Simulation summary

defect complex of an oxygen vacancy and an added fluorine atom near the a-HfO₂/a-InGaZnO₄ heterointerface, depth in a-InGaZnO₄ = 1.0 Å, relative to interface 1 by HISS (remark: one site in one model; a metastable level in HSE06; the glass itself may hold the carrier; includes a wider rearrangement of the stack; the same calculation in HSE06 missed its lab check) => transition level above valence band of amorphous InGaZnO4 (0/-1) 3.33 eV